Simulation summary

Crystal, Space group, Case, Theory, Volume per atom [Å³/atom]
vanadium silicide V5Si, Cmmm, at 4.5 GPa, HISS, 12.5
ordered Mg0.8Zn0.2O, Immm, -, PET-OMat-S (machine-learned potential), 9.8